Calculated properties

r2SCAN meta-GGA predicts that BeGe4O9 (P21/m) has a volume of 9.2 Å^3/atom.

r²SCAN+rVV10 gives Be₃TeSe₂ (#36) a modulus of rigidity of 51 GPa and a Young's modulus of 124 GPa.

r2SCAN meta-GGA predicts that PtHfO₄ (#31) has a volume of 11.7 Å^3/atom.

r²SCAN+rVV10 gives PtGeS (#29) a magnetic moment per atom of 0.00 μB/atom.

r2SCAN meta-GGA predicts that SrCaV₂O₆ (#31) has a formation energy per atom of -3.02 eV per atom.

r²SCAN+D3 gives LiBe₃NOF₈ (#146) a formation energy per atom of -2.77 eV per atom.

r²SCAN+rVV10 predicts that the (110) surface of CsPrCuTe3 (Cmcm) has a work function of 4.52 eV.

r²SCAN+rVV10 gives MgAl2SiP4 (Pmc21) a formation energy per atom of -0.62 eV per atom.

r²SCAN+rVV10 predicts that Ag₂SnCl₆ (#162) has an incompressibility of 48 GPa.

r2SCAN meta-GGA predicts that Cu₂₄MgAl₇S₃₂ (#35) has a formation energy per atom of -0.63 eV per atom.

r²SCAN+rVV10 gives the (10-11) surface of scandium monosulfide (#194) a surface energy of 1.35 J/m^2.

r2SCAN meta-GGA gives pyrite iridium oxide a mass per unit volume of 12.78 g/cc, a signed distance to the hull of all other phases (positive above) of 82 meV/atom, an E_coh per atom of 5.14 eV per atom and a total DOS at the Fermi energy of 0.48 per eV per atom. In experiments on IrO2 (tetragonal, P42/mnm), the density is 11.66 g/cm³ and the cohesive energy is 4.6736 eV per atom (0 K).

r²SCAN+rVV10 predicts that VPS3 (C2/m) (temperature: 300) (remark: without scattering by spins) has a r2SCAN Boltzmann-transport lattice thermal conductivity κl along the best-conducting direction at 300 K of 29.26 W/(m K), an isotropic average of the lattice thermal conductivity tensor at 300 K without isotopic disorder (phonon Boltzmann equation, r2SCAN meta-GGA) of 19.80 W/(m K), a κL along a at 300 K (BTE, r2SCAN) of 29.26 W/(m K), a lattice thermal cond. κ_latt ∥ b (T = 300 K, r2SCAN, Boltzmann eq.) of 27.22 W/(m K) and a κL along c at 300 K (r2SCAN-BTE) of 4.77 W/(m K).

r²SCAN, for the best-conducting or the mean polarisation gives BaPd2Al2 (P4/nmm) (remark: above a zero of ε1 at 5.79 eV that is too damped to count) an Epl of the lowest plasmon mode (best-conducting or average polarization) of 11.58 eV.

r2SCAN meta-GGA gives calcium pyrovanadate (#46) an incompressibility of 130 GPa.

r²SCAN+rVV10 gives the (100) surface of HfGeSe₃ (#62) a surface energy of 0.25 J/m^2.

r2SCAN meta-GGA gives the (11-20) surface of α-GeTe (R3m) a surface energy of 0.34 J/m^2.

r2SCAN meta-GGA predicts that MoN (P63/mmc) has a mass per unit volume of 9.14 g/cc, a signed distance to the hull of all other phases (positive above) of 47 meV/atom, an E_coh per atom of 5.71 eV per atom and a total DOS at the Fermi energy of 0.34 per eV per atom. In experiments on MoN (hexagonal), the density is 9.2 g/cm³ (298 K).

r2SCAN meta-GGA gives Ho6RuO12 (R-3) a mass per unit volume of 8.51 g/cc and a signed distance to the hull of all other phases (positive above) of 14 meV/atom.

PBE0 predicts that calcium chloride (#225) has an electronic dielectric constant of 2.86, a minimum optical phonon frequency at q = 0 of 150 cm^-1 and a highest Γ-point phonon frequency including LO–TO splitting of 277 cm^-1.

r²SCAN+rVV10 gives In₃BrCl₃ (#161) a volume of 27.2 Å^3/atom.

r²SCANh gives ZnI3 (C2) a static dielectric constant ε0 of 6.9.

HSE06 with spin-orbit coupling gives tin disulfide (#166) a minimum direct gap minus fundamental gap from HSE06 with spin-orbit coupling of 0.24 eV and a SOC-induced band gap narrowing (HSE06) of 0.00 eV.

G₀W₀@r²SCAN gives nickel germanide (#63) a G0W0 electron lifetime at 2 eV of 10.5 fs, an electron inelastic mean free path λ at 2 eV in the G0W0 approximation of 10.3 nm, an electron inelastic mean free path λ at 5 eV in the G0W0 approximation of 2.3 nm, a τh at 2 eV (G₀W₀) of 5.6 fs and a hot-hole inelastic mean free path λh at 2 eV from one-shot GW of 0.8 nm.

r2SCAN meta-GGA gives K₄Ca₄Mn₈Sn₃Sb₅ (#99) a formation energy per atom of -0.55 eV per atom.

r2SCAN meta-GGA predicts that TiNi₄H (#123) has a formation energy per atom of -0.30 eV per atom.

r²SCAN+rVV10 predicts that InGaAl2Sb4 (I-4) has an incompressibility of 54 GPa.

HSE06+D3 predicts that HfSnS₃ (#62) has a calculated VBM–CBM gap of 1.41 eV.

r2SCAN meta-GGA gives LiGa₂Ge₂ (#122) a logarithmic average phonon frequency ω_log in r2SCAN of 15.7 meV, a clean-limit London penetration depth (r2SCAN) of 46 nm, a ξ0 (clean limit, r2SCAN) of 546 nm, a relative spread of the superconducting gap Δk across the Fermi surface in r2SCAN of 13 % and a r2SCAN product λ⟨ω²⟩ of EPC constant and mean square phonon frequency of 213 meV².

r²SCAN+rVV10 gives Hf₅AuBi₂ (#62) a formation energy per atom of -0.28 eV per atom.

r²SCAN+D4 gives the (0001) surface of Hf₂C (#166) a surface energy of 1.95 J/m^2.

r2SCAN meta-GGA predicts that Na2Li10Sn3Sb (P4/mmm) has a mass per unit volume of 3.24 g/cc, a signed distance to the hull of all other phases (positive above) of 38 meV/atom, an E_coh per atom of 2.34 eV per atom and a total DOS at the Fermi energy of 0.28 per eV per atom.